Within DFT (r2SCAN), Cu$_3$YP$_2$ (space group P-3m1) is found to have a theoretical density of 6.35 g/cc, an E$_{compound}$ − E$_{competing}$ phases of 54 meV per atom, a cohesive energy of 4.41 eV atom⁻¹ and a density of states at the Fermi energy of 0.06 per eV per atom.